DFT results

compound, space group, case, theory, remark, result, measured
KAgTe, "P6_3/mmc, #194", -, r2SCAN+rVV10, -, theoretical density 4.95 g/cm3; signed distance to the hull of all other phases (positive above) -32 meV atom⁻¹; atomisation energy per atom 2.94 eV atom⁻¹, -
Mn4OsPd27(100) surface, "Pm-3m, #221", -, r2SCAN, -, surface formation energy 1.74 J/m², -
NiRh2, "Immm, #71", H_i defect, r2SCAN, -, change in total magnetization of the cell upon insertion of one H atom 1.31 μB; loss of net moment upon insertion of a single hydrogen atom -1.31 μB, -
In16SbTe7S16, "Cmm2, #35", -, HSEsol, the magnetic order is undecided, net spin moment 0.03 μ_B/atom, -
CuTa12Mo11O48, "C2, #5", -, PBE0, -, theoretical density 7.96 g/cm3; signed distance to the hull of all other phases (positive above) 55 meV atom⁻¹, -
Cu3Al, "I4/mmm, #139", -, r2SCAN, -, E_f -0.20 eV atom⁻¹, Cu3Al (phase not stated): formation enthalpy -16.8 kcal/mol (298 K)
NiPd3, "P4/mmm, #123", H_i defect, r2SCAN, -, binding energy Eb of one inserted H atom 0.06 eV; volume occupied by a single inserted H atom 5.4 Å^3; change in total magnetization of the cell upon insertion of one H atom -0.97 μB; loss of net moment upon insertion of a single hydrogen atom 0.97 μB, -
La2Pd2S, "P-3m1, #164", -, r2SCAN, -, volume per atom 25.8 Å^3/atom, -
SnSe2, P63mc, -, HSE06, -, calculated direct band gap 0.84 eV; bandgap calculated with spin–orbit coupling (SOC) 0.74 eV, "SnSe2 (CdI2 type, P-3m1): smallest direct gap 1.62 eV (single crystal, 300 K, forbidden direct transitions, optical absorption edge); SnSe2 (P-3m1): band gap 1.0 eV"
GdPd6Sn(100) surface, "Fm-3m, #225", -, r2SCAN, -, surface formation energy 1.56 J/m², -
Sc5Pt26Bi10, "I4, #79", -, r2SCAN, -, E_f -0.68 eV atom⁻¹, -
Mn2Ti3O8(110) surface, "P4_332, #212", -, r2SCAN, -, surface formation energy 0.90 J/m², -
Ta4Pt3Se6S8, "P-3, #147", -, r2SCAN, the magnetic order is undecided, net spin moment 0.12 μ_B/atom, -
KSr3Cu3Si5, P3m1, -, r2SCAN+rVV10, -, volume per atom 23.1 Å^3/atom, -
Ta4AlC3 MAX phase, -, -, r2SCAN, -, E_f -0.65 eV atom⁻¹, -
Pr3NiTe, P21/m, "(10-2) surface, no spin", r2SCAN+rVV10, -, surface formation energy 0.86 J/m², -
SiB12C2, "Cm, #8", -, r2SCAN, -, calculated E_gap 2.64 eV, -
CsTlSr2TiNb2O10, "Cc, #9", -, r2SCAN, -, theoretical density 5.90 g/cm3; signed distance to the hull of all other phases (positive above) 0 meV atom⁻¹; atomisation energy per atom 6.00 eV atom⁻¹, -
U2V2O11, "P2_1/c, #14", -, r2SCAN, -, high-frequency dielectric constant ε∞ (r2SCAN) 3.83, -
β-AgAlO2, -, -, HSE06, -, E_f -1.98 eV atom⁻¹, -
SrZnOTe, P63mc, Cu on Zn's site, "r2SCAN, against HSE06's band edges", -, acceptor CTL w.r.t. VBM 1.00 eV; deepest defect level measured from the nearest band edge 1.00 eV, -
Bi3Fe5O12, Ia-3d, -, "a learned potential, on slabs that it relaxed and DFT didn't", -, "area-weighted surface energy of the Wulff shape (MLIP-relaxed slabs, no DFT relaxation) 1.17 J/m²; relative area of the predominant {hkl} family on the equilibrium crystal shape (ECS), from MLIP-optimized slabs without DFT reoptimization 38 %; equilibrium morphology flatness from MLFF-optimised slabs without DFT re-optimisation 1; equilibrium crystal shape (ECS) elongation from MLFF-relaxed slabs without DFT relaxation 1; ECS sphericity from MLFF-relaxed slabs without DFT relaxation 0.97", -
Fe3(BO3)2, "Pnnm, #58", -, r2SCAN+U, -, calculated direct band gap 2.66 eV, -
ZrS2, "Pnnm, #58", -, "the study of doping limits (r2SCAN, against HSE06's band edges)", -, p-type pinning level E_pin − E_VBM 0.84 eV; n-type pinning energy below the CBM -0.23 eV, -
HgCrO4, "Pnma, #62", -, r2SCAN, -, theoretical density 5.80 g/cm3; signed distance to the hull of all other phases (positive above) 23 meV atom⁻¹; atomisation energy per atom 3.85 eV atom⁻¹, HgCrO4 (P21/c): density 6.14 g/cm³
ordered GdGa0.5Al0.5O3(010) surface, "P2_1/c, #14", against: GaN, "HSE06, as a correction to r2SCAN", -, HSE06-calculated ionization energy (IE) 7.70 eV; EA (HSE06) 0.88 eV, -
Ca6IrCu5As6(10-11) surface, "P-62m, #189", -, r2SCAN, -, surface formation energy 1.04 J/m², -
Y4As2Se3, "P-3m1, #164", -, HSE06, -, calculated E_gap 1.12 eV, -
Hf2ZrC2N, "P6_3/mmc, #194", -, r2SCAN, -, net spin moment 0.00 μ_B/atom, -
NaAgSc2O4(01-11) surface, "P-3m1, #164", -, r2SCAN+rVV10, -, surface formation energy 1.24 J/m², -
AlVO4, "P-1, #2", -, r2SCAN, -, calculated direct band gap 3.52 eV, -
Mn2FeRh3(0001) surface, "P-3m1, #164", -, r2SCAN, -, surface formation energy 2.38 J/m², -